DFT results

With SevenNet-0 (machine-learned potential), we obtain for Rb2KYF6 in Fm-3m a lowest optical phonon at the zone centre (negative if imaginary) of -90.45 cm⁻¹.
With WC+SOC, we obtain for antiperovskite La3InN in Pm-3m a density of states within about 0.2 eV of the Fermi level of 0.540 states/eV per atom.
Calculations on BaAg2SiTeS2Se in P1 with HSE06 (remark: doubtful: it includes the strain energy of another functional's geometry) yield a formation energy of -0.88 eV per atom.
Calculations on CrFePt6 in P4/mmm with LDA yield a volume of 14.1 Å³ per atom.
Calculations on NaNbWO6 in P-421m (-1% biaxial strain in the (001) plane) with DD-RSH-CAM yield a computed band gap of 4.96 eV.
With PBEsol, we obtain for In2Al3N4P in I-4m2 (at the lattice parameters of Ga2Al3N4P) a computed band gap of 0.00 eV.
With GAM, we obtain for MnAgIn2Te4 in I-42m a formation energy of -0.23 eV per atom.
Calculations on BeCdZnSe3 in Imm2 with r²SCAN yield a volume of 22.6 Å³ per atom.
With PET-OMat-S (machine-learned potential), we obtain for CoRuHf3Si4 in Cm (remark: without LO-TO splitting) a highest zone-center phonon of 459 cm⁻¹.
With r²SCAN, we obtain for InPtSi in Pnma a computed band gap of 0.00 eV.
Measurements on unstrained UPSe (ZrSiS type, P4/nmm) find an ordered moment of 1.4 μB (for U). With r²SCAN, we obtain for UPSe in P4/nmm (+2.4% uniaxial strain along [001]) a density of states within about 0.2 eV of the Fermi level of 0.829 states/eV per atom, a spin polarisation near the Fermi level of 84.50 %, a largest spin moment on one atom of 2.429 μB, an energy relative to the unstrained cell of 2.706 meV/atom and a uniaxial stress, positive in tension of 1.713 GPa.
Calculations on Zn3Sn5 in Pmmm with LDA (remark: doubtful) yield a density of states within about 0.2 eV of the Fermi level of 0.380 states/eV per atom.